Computed values

Within r²SCAN, an O atom (bonded to 1 In and 2 Ga; 2.72 Å from the defect) at an O vacancy holding one H (charge -1; as H on metal; the missing O was bonded to 2 In and 1 Ga; nearest metals Ga at 2.0 Å, In at 2.6 Å, In at 2.9 Å, Ga at 2.9 Å and Zn at 3.3 Å) in InGaZnO4 in a low-density amorphous state at 5.53 g/cm³ (remark: not checked against measurements; a learned potential made the glass; metals trap two of the electrons, and in HSE06 such forms are almost never as stable as charge +1; without the cell's charged background, about 0.2 eV higher per unit of positive charge; with the core hole its sign may differ) is found to have an initial-state O 1s binding energy relative to the average for oxygen in the defect-free film of 0.42 eV and an initial-state O 1s core-level shift (CLS) from the same atom's binding energy in the pristine structure of 0.07 eV.
Within r²SCAN, an O atom (bonded to 4 In; to 3 In without the defect; 2.67 Å from the defect) at interstitial H (charge -1; as H on metal; nearest metals In at 2.0 Å, In at 2.0 Å, In at 2.6 Å, In at 2.8 Å and In at 3.4 Å) in In2O3 in the amorphous state (remark: not checked against measurements; a learned potential made the glass; usually not the lowest form at this charge; without the cell's charged background, about 0.2 eV higher per unit of positive charge; with the core hole its sign may differ) is found to have an initial-state O 1s binding energy relative to the average for oxygen in the defect-free film of 0.09 eV and an initial-state O 1s core-level shift (CLS) from the same atom's binding energy in the pristine structure of 0.17 eV.